DFT results

InNbS2 in P-6m2, hexagonal / r2SCAN, from the Fermi surface / mean plasma frequency: 3.13 eV
Cu5Te4 in Amm2, orthorhombic / r2SCAN, from the Fermi surface / mean plasma frequency: 3.99 eV
Mg2IrSn in P6_3/mmc, hexagonal / r2SCAN, from the Fermi surface / mean plasma frequency: 4.83 eV
Ta10Ga5GeC2 in Amm2 / r2SCAN, from the Fermi surface / mean plasma frequency: 2.59 eV
LaRhSn in P-62m, hexagonal / r2SCAN, from the Fermi surface / mean plasma frequency: 2.71 eV
TaO2 (tantalum dioxide) in Fm-3m, cubic / r2SCAN, from the Fermi surface / mean plasma frequency: 1.90 eV
Ca2HfTaO6 in P2_1/c, monoclinic / r2SCAN, from the Fermi surface / mean plasma frequency: 0.98 eV
V5ReH3 in Cm, monoclinic / r2SCAN, from the Fermi surface / mean plasma frequency: 3.79 eV
DyNiAl2 in Cmcm, orthorhombic / r2SCAN+rVV10, from the Fermi surface / mean plasma frequency: 3.95 eV
Y3As2Se in Immm, orthorhombic / r2SCAN, from the Fermi surface / mean plasma frequency: 4.14 eV
MoON in P-6m2 / r2SCAN, from the Fermi surface / mean plasma frequency: 6.52 eV
Pd3Se4 in C2/m, monoclinic / r2SCAN+rVV10, from the Fermi surface / mean plasma frequency: 3.52 eV
Sr2IrAl in R3m, rhombohedral / r2SCAN+rVV10, from the Fermi surface / mean plasma frequency: 3.36 eV
SrNi2Ge in P63/mmc / r2SCAN, from the Fermi surface / mean plasma frequency: 5.25 eV
Sc7Ni2Ga in P4_2/nmc, tetragonal / r2SCAN, from the Fermi surface / mean plasma frequency: 0.83 eV
Tm5AsS5 in C2/m, monoclinic / r2SCAN, from the Fermi surface / mean plasma frequency: 4.05 eV
Li4RuBe12Al12 in I-43m, cubic / r2SCAN, from the Fermi surface / mean plasma frequency: 4.05 eV
TaBeB in I-4m2 / r2SCAN, from the Fermi surface / mean plasma frequency: 2.78 eV
MgSb2 in Immm / r2SCAN+rVV10, from the Fermi surface / mean plasma frequency: 5.41 eV
TlSb2O6 in P-31m, trigonal / r2SCAN+rVV10, from the Fermi surface / mean plasma frequency: 2.60 eV
NiGa in P6/mmm, hexagonal / r2SCAN, from the Fermi surface / mean plasma frequency: 5.61 eV
La2AlBr3 in P-3m1 / r2SCAN, from the Fermi surface / mean plasma frequency: 2.11 eV
AuHg2 in I4/mcm, tetragonal / r2SCAN, from the Fermi surface / mean plasma frequency: 6.18 eV
K2SnNb3O8F in Cm, monoclinic / r2SCAN, from the Fermi surface / mean plasma frequency: 3.29 eV